Simulation summary

Within DFT-r2SCAN, an O atom (bonded to 2 Ga and 1 Zn; 2.88 Å from the defect) at an O vacancy (charge +2; the missing O was bonded to 3 Ga; nearest metals Ga at 1.7 Å, Ga at 1.9 Å, Ga at 2.5 Å, Ga at 3.3 Å and Zn at 3.3 Å) in amorphous Ga-Zn oxide (Ga:Zn = 2:1) (remark: not checked against measurements; a learned potential made the glass; includes a lasting rearrangement of the glass; without the cell's charged background, about 0.2 eV higher per unit of positive charge; with the core hole its sign may differ) is found to have an initial-state O 1s core-level shift (CLS) from the mean O binding energy in the defect-free film of -0.28 eV and a defect-induced initial-state shift in the O 1s binding energy of the same atom of -0.01 eV.
Within DFT-r2SCAN, an O atom (bonded to 1 Ga and 2 Zn; 3.16 Å from the defect) at an O vacancy holding one H (charge +1; as H on metal; the missing O was bonded to 1 Ga and 3 Zn; nearest metals Zn at 2.0 Å, Zn at 2.0 Å, Ga at 2.1 Å, Zn at 2.1 Å and Ga at 3.2 Å) in a-Ga-Zn-O (cation ratio Ga:Zn = 1:1) (remark: not checked against measurements; a learned potential made the glass; without the cell's charged background, about 0.2 eV higher per unit of positive charge; with the core hole its sign may differ) is found to have an initial-state O 1s core-level shift (CLS) from the mean O binding energy in the defect-free film of -0.35 eV and a defect-induced initial-state shift in the O 1s binding energy of the same atom of 0.05 eV.
An O atom (bonded to 3 Ga; 2.70 Å from the defect) at an O vacancy (charge 0; the missing O was bonded to 3 Ga; nearest metals Ga at 1.4 Å, Ga at 1.6 Å, Ga at 2.6 Å, Ga at 3.3 Å and Ga at 3.3 Å) in a-Ga-Zn-O (cation ratio Ga:Zn = 5:1) was studied in DFT-r2SCAN (remark: not checked against measurements; a learned potential made the glass; includes a lasting rearrangement of the glass; with the core hole its sign may differ), where its initial-state O 1s core-level shift (CLS) from the mean O binding energy in the defect-free film equals 0.11 eV and its defect-induced initial-state shift in the O 1s binding energy of the same atom equals 0.09 eV.